DFT results

According to DFT (PBEsol), a neutral O interstitial defect (O_i) in hexagonal SrAuAs (space group #187) (36 atoms/cell) has a maximum atomic displacement in the host lattice of 0.361 Å.
According to r2SCAN meta-GGA, a neutral native Co interstitial (Co_i) in trigonal Co2Ga3 (space group #164) (30 atoms/cell) has a maximum atomic displacement in the host lattice of 0.147 Å.
According to r2SCAN meta-GGA, a neutral B interstitial in Al3B2P5 (space group R3m) (30-atom cell) has a maximum atomic displacement in the host lattice of 0.819 Å.
According to r2SCAN meta-GGA, neutral antisite Cu on the Ti sublattice (CuTi) in tetragonal TiMoCu (space group #129) (24 atoms/cell) has a maximum atomic displacement in the host lattice of 0.053 Å.
According to r2SCAN meta-GGA, a neutral O interstitial defect (O_i) in hexagonal ZrTa2AlC2 (space group #194) (48 atoms/cell) has a maximum atomic displacement in the host lattice of 0.107 Å.
At the r2SCAN meta-GGA level, a neutral native Te interstitial (Te_i) in tetragonal Y8Ge5Te (space group #82) (28 atoms/cell) shows a maximum atomic displacement in the host lattice of 3.216 Å.
At the r2SCAN meta-GGA level, a neutral H interstitial in Mg2RhIn3 (space group Pmma) (24-atom cell) shows a maximum atomic displacement in the host lattice of 0.062 Å.
At the r2SCAN meta-GGA level, a neutral vanadium monovacancy (v_V) in rhombohedral V3FeGaSe8 (space group #160) (26 atoms/cell) (remark: doubtful: the cells may differ in a second way, such as a distortion that only some of them made, so their differences needn't come from the stated change) shows a maximum atomic displacement in the host lattice of 0.450 Å.
According to r2SCAN meta-GGA, a neutral Ar interstitial defect (Ar_i) in cubic Ba4Cu3O6Se (space group #229) (28 atoms/cell) has a maximum atomic displacement in the host lattice of 0.824 Å.
At the r2SCAN meta-GGA level, a neutral Li interstitial in LaGaOSe2 (space group Pca21) (40-atom cell) shows a maximum atomic displacement in the host lattice of 0.411 Å.
At the r2SCAN meta-GGA level, a neutral native Sn interstitial (Sn_i) in trigonal Zr6AuSn2 (space group #157) (27 atoms/cell) shows a maximum atomic displacement in the host lattice of 2.649 Å.
According to r2SCAN meta-GGA, a neutral Li interstitial defect (Li_i) in rhombohedral InAl3P4 (space group #160) (32 atoms/cell) has a maximum atomic displacement in the host lattice of 0.086 Å.
According to r2SCAN meta-GGA, a neutral Pd vacancy (site 3 of 3) in RhPd3Ge4 (space group Pm) (32-atom cell) has a maximum atomic displacement in the host lattice of 0.149 Å.
At the r2SCAN meta-GGA level, a neutral B interstitial defect (B_i) in trigonal Pt7Cu2 (space group #162) (27 atoms/cell) shows a maximum atomic displacement in the host lattice of 0.097 Å.
According to r2SCAN meta-GGA, a neutral F interstitial in BaCaTa2O6 (space group P4/mmm) (30-atom cell) has a maximum atomic displacement in the host lattice of 0.381 Å.
According to DFT (PBEsol), a neutral H interstitial in Pd2SnTe3Se3 (space group Cm) (27-atom cell) has a maximum atomic displacement in the host lattice of 0.460 Å.
At the r2SCAN meta-GGA level, a neutral O vacancy (site 1 of 3) in AgGaSe2O8 (space group C2/m) (48-atom cell) shows a maximum atomic displacement in the host lattice of 0.280 Å.
According to r2SCAN meta-GGA, a neutral native Nb interstitial (Nb_i) in monoclinic Ta2Nb6AsP7 (space group #6) (32 atoms/cell) has a maximum atomic displacement in the host lattice of 1.593 Å.
According to r2SCAN meta-GGA, a neutral H interstitial in HfNiAl5 (space group P4/mmm) (28-atom cell) has a maximum atomic displacement in the host lattice of 0.099 Å.
According to HSE06 hybrid DFT, a neutral O interstitial in Na3POS3 (space group Cmc21) (32-atom cell) has a maximum atomic displacement in the host lattice of 0.773 Å.
According to r2SCAN meta-GGA, a neutral Ba monovacancy (VBa) in monoclinic Ba2CaIn2Sb4 (space group #12) (36 atoms/cell) has a maximum atomic displacement in the host lattice of 0.171 Å.
According to r2SCAN meta-GGA, a neutral H interstitial defect (H_i) in tetragonal GaAlN2 (space group #129) (32 atoms/cell) has a maximum atomic displacement in the host lattice of 0.272 Å.
According to HSE06 hybrid DFT, a neutral O monovacancy (VO) in triclinic Ac2MnO2Se2 (space group #2) (28 atoms/cell) has a maximum atomic displacement in the host lattice of 0.103 Å.
At the r2SCAN meta-GGA level, a neutral native Cd interstitial (Cd_i) in monoclinic MgCdZn6O8 (space group #6) (32 atoms/cell) shows a maximum atomic displacement in the host lattice of 0.994 Å.